rubidium copper platinum oxide (Rb2CuPtO4) (Amm2) was studied in r2SCAN, where its spin-orbit-corrected cohesive energy E_coh equals 3.79 eV atom⁻¹.
intermetallic Nb4VMo (P-3m1) was studied in r2SCAN, where its product of resistivity and electron mean free path along the least favourable axis equals 6.93 ×10⁻¹⁶ Ω m² and its spin polarization of the current equals 1 %.
Within r2SCAN, strontium silver oxide (Sr3Ag2O5) (Immm) is found to have a Fermi-level DOS projected onto Ag 4d orbitals (per eV per Ag atom) of 0.35, a Fermi-level DOS projected onto Sr 4d orbitals (per eV per Sr atom) of 0.016 and a Fermi-level DOS projected onto O 2p orbitals (per eV per O atom) of 0.21.
Within r2SCAN, intermetallic Y2Pt2Ga (C2/c) is found to have an elastic tensor component C11 of 189 GPa, an elastic tensor component C12 of 92.3 GPa, an elastic tensor component C13 of 84.4 GPa, an elastic tensor component C22 of 162 GPa, an elastic tensor component C23 of 97.2 GPa and an elastic tensor component C33 of 145 GPa.
rhombohedral Sb2Te3 (R-3m) was studied in r²SCAN+rVV10, where its energy spacing of the two uppermost valence bands equals 1.22 eV.
The 121Sb Mössbauer spectrum of LaSbO2Se (Cmcm) was studied in r2SCAN, where its chemical isomer shift of antimony with respect to InSb equals -4.56 mm/s, its eQV_zz(Sb) equals 10.31 mm/s, its electric field gradient (EFG) V_zz at antimony nuclei equals -23.5 ×10²¹ V/m² and its electric field gradient asymmetry η at the antimony nucleus equals 0.11.
YGdPI2 (P3m1) was studied in r²SCAN+rVV10, where its total magnetic moment per atom equals 0.00 Bohr magnetons per atom.
Within r²SCAN+U, Li4Fe3GaO8 (R-3m) is found to have a total magnetic moment per atom of 0.00 Bohr magnetons per atom.
Within r²SCAN+rVV10, yttrium scandium telluride (Y2ScTe4) (C2/m) is found to have a formation energy per atom of -1.58 eV atom⁻¹.
ZrTe2S6 (C2/m) was studied in r²SCAN+rVV10, where its average Zr Bader charge equals 2.18 e, its average Te Bader charge equals 1.28 e and its average S Bader charge equals -0.79 e.
intermetallic AcScPd2Ga2 (P-3m1) was studied in r2SCAN, where its CIE L* equals 71, its CIE a* equals 4, its colour coordinate b* equals 1 and its colour coordinate C* (CIELAB) equals 4.
Within r2SCAN, Ca2Ni2Rh (Immm) is found to have a n(Ni 3d) per atom summed over filled states of 9.0, a barycentre of the filled part of the Ni 3d band referenced to the Fermi energy of -1.54 eV, a n(Rh 4d) per atom summed over filled states of 8.7 and a barycentre of the filled part of the Rh 4d band referenced to the Fermi energy of -2.25 eV.
Within r²SCAN+rVV10, MoNb2Te2Se4 (R3m) is found to have a log-log slope of magnetic moment versus volume of 0.72 and a bulk modulus of elasticity of 35.6 GPa.
Within r2SCAN, intermetallic Sc3Ir4Ga (Pmmm) is found to have a Drude plasma frequency of 1.70 eV, a root-mean-square Fermi velocity of 3.97 ×10⁵ m/s, a product of resistivity and mean free path of 78.5 ×10⁻¹⁶ Ω m², a ħω_p,min of 1.36 eV, a maximum Drude plasma frequency of 2.20 eV and an electrical resistivity times electron mean free path (ρ·λ) for transport along the best axis of 44.6 ×10⁻¹⁶ Ω m².
HfPoSe4 (P2/m) was studied in r²SCAN+rVV10, where its valence-band density-of-states effective mass equals 0.75 m_0, its effective valence band density of states (300 K) equals 1.6e+19 cm⁻³ and its energy spacing of the two uppermost valence bands equals 0.22 eV.
CrCeOS2 (C2/m) was studied in r2SCAN, where its real part of the dielectric constant at a wavelength of 633 nm equals 11 and its imaginary part of the relative permittivity at 633 nm equals 4.3.